Simulation summary

According to rVV10, SiBiSe<sub>3</sub> (R-3) has a C<sub>13</sub> of 15.15 GPa, a C<sub>33</sub> of 32.26 GPa, a C<sub>44</sub> of 10.14 GPa and a polycrystalline Poisson's ratio ν (Hill average) of 0.290. According to GGA-PBEsol, AlSnO3 (P-31m) has a C<sub>13</sub> of 54.14 GPa, a C<sub>33</sub> of 158.6 GPa, a C<sub>44</sub> of 23.87 GPa, a polycrystalline Poisson's ratio ν (Hill average) of 0.314, a longitudinal wave velocity of the polycrystalline aggregate of 6.054 km/s and a transverse wave speed c<sub>T</sub> in a polycrystalline solid of 3.154 km/s. At the HSE level, TlLaO<sub>3</sub> (P6<sub>3</sub>/mmc) shows a C<sub>13</sub> of 108.9 GPa, a C<sub>33</sub> of 153.3 GPa, a C<sub>44</sub> of 54.11 GPa, a polycrystalline Poisson's ratio ν (Hill average) of 0.344, a longitudinal wave velocity of the polycrystalline aggregate of 4.892 km/s and a transverse wave speed c<sub>T</sub> in a polycrystalline solid of 2.383 km/s. According to r²SCAN, InAg<sub>2</sub>Au (P4/mmm) has a C<sub>13</sub> of 86.79 GPa, a C<sub>33</sub> of 120.3 GPa, a C<sub>44</sub> of 30.52 GPa and a polycrystalline Poisson's ratio ν (Hill average) of 0.399. At the GGA-PBEsol level, Al<sub>2</sub>GeS (I-42d) shows a C<sub>13</sub> of 50.10 GPa, a C<sub>33</sub> of 100.2 GPa, a C<sub>44</sub> of 42.64 GPa, a polycrystalline Poisson's ratio ν (Hill average) of 0.287, a longitudinal wave velocity of the polycrystalline aggregate of 6.026 km/s and a transverse wave speed c<sub>T</sub> in a polycrystalline solid of 3.291 km/s. According to GGA-PBEsol, VRuF6 (R-3) has a C<sub>13</sub> of 34.42 GPa, a C<sub>33</sub> of 94.67 GPa, a C<sub>44</sub> of 58.47 GPa, a highest spin moment of any atom of 1.368 μB, a polycrystalline Poisson's ratio ν (Hill average) of 0.141 and a longitudinal wave velocity of the polycrystalline aggregate of 4.269 km/s. At the GGA-PBEsol level, Sc2HfZn (P4/mmm) shows a C<sub>13</sub> of 64.04 GPa, a C<sub>33</sub> of 111.0 GPa, a C<sub>44</sub> of 63.07 GPa, a polycrystalline Poisson's ratio ν (Hill average) of 0.270, a longitudinal wave velocity of the polycrystalline aggregate of 4.481 km/s and a transverse wave speed c<sub>T</sub> in a polycrystalline solid of 2.515 km/s. According to GGA-PBEsol, Sn<sub>2</sub>YLi (I4/mmm) has a C<sub>13</sub> of 40.72 GPa, a C<sub>33</sub> of 111.1 GPa, a C<sub>44</sub> of 14.82 GPa, a Drude ħω_p (rms average over x, y and z) of 4.281 eV, a basal-plane Drude plasma energy ħω_p of 4.466 eV and an ω<sub>p</sub> ∥ c of 3.886 eV. At the GGA-PBEsol level, Zn<sub>3</sub>HgMg<sub>2</sub>S<sub>6</sub> (P3m1) shows a C<sub>13</sub> of 45.13 GPa, a C<sub>33</sub> of 121.0 GPa, a C<sub>44</sub> of 19.14 GPa, a polycrystalline Poisson's ratio ν (Hill average) of 0.344, a longitudinal wave velocity of the polycrystalline aggregate of 4.850 km/s and a transverse wave speed c<sub>T</sub> in a polycrystalline solid of 2.366 km/s. At the GGA-PBEsol level, InHf<sub>2</sub>O (R3m) shows a C<sub>13</sub> of 131.6 GPa, a C<sub>33</sub> of 203.7 GPa, a C<sub>44</sub> of 43.69 GPa, a Drude ħω_p (rms average over x, y and z) of 3.116 eV, a basal-plane Drude plasma energy ħω_p of 2.956 eV and an ω<sub>p</sub> ∥ c of 3.413 eV. According to GGA-PBEsol, NiK<sub>2</sub>Sr<sub>2</sub>O<sub>2</sub>Se<sub>2</sub> (I4/mmm) has a C<sub>13</sub> of 39.24 GPa, a C<sub>33</sub> of 76.17 GPa, a C<sub>44</sub> of 26.87 GPa and a polycrystalline Poisson's ratio ν (Hill average) of 0.335. At the HSE level, CuIr (R-3m) shows a C<sub>13</sub> of 148.4 GPa, a C<sub>33</sub> of 342.9 GPa, a C<sub>44</sub> of 66.54 GPa, a polycrystalline Poisson's ratio ν (Hill average) of 0.324, a longitudinal wave velocity of the polycrystalline aggregate of 4.860 km/s and a transverse wave speed c<sub>T</sub> in a polycrystalline solid of 2.479 km/s.